wurtzite Al0.67Sc0.33N doped with Ti (6.25% of cation sites), charge-compensated by cation vacancies (2.08% of cation sites), zero pressure, one Al28Sc16Ti3N48 SQS; DFT-LDA (remark: the same calculation in r2SCAN+rVV10 missed its lab check); squared thickness-mode coupling factor k_t² 36.6 %
lutetium-doped wurtzite GaN (33.3% of cation sites), (0001) film, in-plane biaxial strain 0%, a single quasi-random Ga32Lu16N48 configuration; r²SCAN (remark: not checked against measurements); squared thickness-mode coupling factor k_t² 9.7 %
boron-doped wurtzite AlN (8.33% of cation sites), (0001) film, in-plane biaxial strain 0%, a single quasi-random Al44B4N48 configuration; GGA-PBEsol (remark: the same calculation in r2SCAN+rVV10 missed its lab check); squared thickness-mode coupling factor k_t² 6.5 %
boron-doped wurtzite Al0.75Sc0.25N (8.33% of cation sites), (0001) film, in-plane biaxial strain 0%, a single quasi-random Al32Sc12B4N48 configuration; DFT-LDA (remark: the same calculation in r2SCAN+rVV10 missed its lab check); squared thickness-mode coupling factor k_t² 20.1 %